DFT results

[PBE] CaBeZnGe2 (P4/nmm), (100) surface, 4.0 Å film: work function φ = 3.9 eV